Computed values

Within r2SCAN meta-GGA, VCuCs2O4 (space group Cmc2_1) is found to have a calculated gap between filled and empty bands at the mesh's k-points, which can be wider than the band gap (0 if under 0.1 eV) of 1.91 eV.
Within PBE+U, Ga4Ni3O6F6 (space group I-43m) is found to have a calculated gap between filled and empty bands at the mesh's k-points, which can be wider than the band gap (0 if under 0.1 eV) of 0.16 eV.
Within r2SCAN meta-GGA, Fe2BeO4 (space group Pnma) is found to have a calculated gap between filled and empty bands at the mesh's k-points, which can be wider than the band gap (0 if under 0.1 eV) of 0.90 eV.
Cr4Sm3Ge4 (space group Immm) was studied in DFT (PBE) (remark: 4f levels left out), where its calculated gap between filled and empty bands at the mesh's k-points, which can be wider than the band gap (0 if under 0.1 eV) equals 0.00 eV.